Calculated properties

crystal & symmetry & case & method & result \\
\hline
Ba2MgCu2 & P4/mbm & neutral Ba vacancy, 40-atom cell & N12 & D(E) averaged from about 0.4 eV below to about 0.4 eV above E$_F$ 0.650 states/eV per atom \\
IrPt$_5$Pd$_4$Si$_5$ & C2 & distant dopant pair & OFR2 & D(E) averaged from about 0.4 eV below to about 0.4 eV above E$_F$ 0.331 states/eV per atom \\
AuAl & Pnma & - & LDA & D(E) averaged from about 0.4 eV below to about 0.4 eV above E$_F$ 0.238 states/eV per atom \\
Nb$_6$VPt & I4/mmm & neutral Nb on the Pt site, 32-atom supercell & r2SCAN+SOC & D(E) averaged from about 0.4 eV below to about 0.4 eV above E$_F$ 0.973 states/eV per atom \\
Sr3NiAl3Ge2 & P-62m & - & r2SCAN & D(E) averaged from about 0.4 eV below to about 0.4 eV above E$_F$ 0.438 states/eV per atom \\
Mg$_2$ScPd$_3$ & P4/mmm & neutral Pd vacancy (next to 8 Mg and 6 Pd), 48-atom supercell & r2SCAN & D(E) averaged from about 0.4 eV below to about 0.4 eV above E$_F$ 0.413 states/eV per atom \\
Fe2CoAl & F-43m & - & r2SCAN & D(E) averaged from about 0.4 eV below to about 0.4 eV above E$_F$ 0.771 states/eV per atom; spin polarization P close to the Fermi level -55.07 %; largest local magnetic moment (spin contribution) 2.773 μ_B \\
Ti$_6$PdIn & Pm$\bar{3}$ & Pt at the Pd position, on 1 of 4 sublattice sites & rVV10 & D(E) averaged from about 0.4 eV below to about 0.4 eV above E$_F$ 1.369 states/eV per atom \\